r2SCAN+rVV10 predicts that C7H8CuIN2O (P-1) has a minimum H–O interatomic distance of 0.99 Å, a minimum H–C interatomic distance of 1.08 Å, a minimum N–C interatomic distance of 1.29 Å, a distance between nearest carbon atoms of 1.38 Å, a minimum N–Cu interatomic distance of 1.98 Å and a minimum H–I interatomic distance of 2.42 Å. DFT (r2SCAN) predicts that ordered AuGa0.5Al1.5 (P-4m2) has a minimum Au–Al interatomic distance of 2.59 Å and a minimum Au–Ga interatomic distance of 2.62 Å. r2SCAN+rVV10 gives NpY3K3S8 (R-3m) a minimum Np–S interatomic distance of 2.71 Å, a minimum Y–S interatomic distance of 2.75 Å and a minimum K–S interatomic distance of 3.18 Å. DFT (r2SCAN) gives ScAu3Zn2 (P-3m1) a minimum Au–Zn interatomic distance of 2.60 Å and a minimum Sc–Au interatomic distance of 2.81 Å. r2SCAN+rVV10 predicts that C2H5ClCuO4 (P21/c) has a minimum H–O interatomic distance of 0.98 Å, a minimum H–C interatomic distance of 1.09 Å, a minimum C–O interatomic distance of 1.25 Å, a minimum Cu–O interatomic distance of 1.93 Å and a minimum H–Cl interatomic distance of 2.06 Å. DFT (r2SCAN) predicts that PuCdAg2O6 (R-3) has a minimum Pu–O interatomic distance of 2.00 Å, a minimum Ag–O interatomic distance of 2.21 Å and a minimum Cd–O interatomic distance of 2.27 Å. DFT (r2SCAN) predicts that PdAcSbH (P3m1) has a minimum Pd–H interatomic distance of 1.73 Å, a minimum Ac–H interatomic distance of 2.71 Å and a minimum Pd–Sb interatomic distance of 2.71 Å. DFT (r2SCAN) predicts that IrCaO3 (R-3c) has a minimum Ir–O interatomic distance of 2.01 Å and a minimum Ca–O interatomic distance of 2.25 Å. DFT (r2SCAN) predicts that IrCo2Fe (Fm-3m) has a minimum Co–Ir interatomic distance of 2.52 Å and a minimum Fe–Co interatomic distance of 2.52 Å. r2SCAN+U+rVV10 gives MnICl (P21/c) a minimum Mn–Cl interatomic distance of 2.56 Å and a minimum Mn–I interatomic distance of 2.88 Å. r2SCAN+U predicts that MoVCrO6 (P42nm) has a minimum V–O interatomic distance of 1.89 Å, a minimum Mo–O interatomic distance of 1.92 Å and a minimum Cr–O interatomic distance of 1.95 Å. DFT (r2SCAN) predicts that PtNiGe2 (Pmc21) has a minimum Ni–Ge interatomic distance of 2.38 Å and a minimum Pt–Ge interatomic distance of 2.44 Å. DFT (r2SCAN) gives TiPd8Al2 (C2/m) a minimum Pd–Al interatomic distance of 2.49 Å and a minimum Ti–Pd interatomic distance of 2.58 Å. r2SCAN+rVV10 predicts that SnY4Te3 (Cmmm) has a minimum Y–Sn interatomic distance of 3.00 Å and a minimum Y–Te interatomic distance of 3.09 Å. DFT (r2SCAN) gives Cu13Pd3 (Amm2) a distance between nearest copper atoms of 2.50 Å and a minimum Pd–Cu interatomic distance of 2.54 Å. DFT (r2SCAN) gives Ta4CeO12 (I4/mmm) a minimum Ta–O interatomic distance of 1.94 Å and a minimum Ce–O interatomic distance of 2.40 Å. DFT (r2SCAN) gives PuKRb2F6 (P21/c) a minimum Pu–F interatomic distance of 2.27 Å, a minimum K–F interatomic distance of 2.61 Å and a minimum Rb–F interatomic distance of 2.78 Å. DFT (r2SCAN) gives ordered Hf0.5Zr1.5C (P-3m1) a minimum Hf–C interatomic distance of 2.27 Å and a minimum Zr–C interatomic distance of 2.30 Å. DFT (r2SCAN) gives SrRuP2O8 (C2/m) a minimum P–O interatomic distance of 1.51 Å, a minimum Ru–O interatomic distance of 1.93 Å and a minimum Sr–O interatomic distance of 2.57 Å. r2SCAN+rVV10 predicts that C12H12IN3O (P-1) has a minimum H–N interatomic distance of 1.01 Å, a minimum C–H interatomic distance of 1.08 Å, a minimum C–O interatomic distance of 1.22 Å, a minimum C–N interatomic distance of 1.33 Å, a distance between nearest carbon atoms of 1.36 Å and a minimum C–I interatomic distance of 2.06 Å. DFT (r2SCAN) gives ZrScAsP (P4/mmm) a minimum Sc–As interatomic distance of 2.68 Å and a minimum Zr–P interatomic distance of 2.68 Å. DFT (r2SCAN) gives Fr3KSe2O6 (P-3m1) a minimum Se–O interatomic distance of 1.70 Å, a minimum K–O interatomic distance of 2.78 Å and a minimum Fr–O interatomic distance of 3.21 Å. r2SCAN+rVV10 gives Tl3CeY2Te6 (C2/m) a minimum Y–Te interatomic distance of 3.09 Å, a minimum Ce–Te interatomic distance of 3.18 Å and a minimum Tl–Te interatomic distance of 3.40 Å. DFT (r2SCAN) gives BaRuIrGe2 (I-4m2) a minimum Ir–Ge interatomic distance of 2.44 Å, a minimum Ru–Ge interatomic distance of 2.44 Å and a minimum Ba–Ge interatomic distance of 3.48 Å.